Calculated properties

compound & symmetry & case & functional & remark & result \\
\hline
MgHg$_{4}$S$_{5}$ & I$\bar{4}$m2 & - & DFT (PBEsol) & - & wavenumber of the lowest-lying optical phonon at the Brillouin zone centre (negative if imaginary) 23.87 cm⁻¹ \\
AuAgGa4 & Pmn21 & +1.6% biaxial strain in the (010) plane & DFT (PBEsol) & - & a 3.622 Å; unit-cell edge length b 6.895 Å; length of lattice vector c 8.582 Å; mass density 9.044 g/cm^3; mean nearest-neighbor separation 2.666 Å; minimum first-shell coordination distance d$_{min}$ of Au 2.609 Å \\
Pb2CoSe2Te & P3m1 & - & vdW-DF-cx & - & electronic DOS in a window of about ±0.2 eV centered on the Fermi energy 0.447 states/eV per atom \\
Sr2TiSnO6 & I4/m & - & DFT (PBEsol) & doubtful: it includes the strain energy of another functional's geometry & formation energy from the elements -2.77 eV atom⁻¹ \\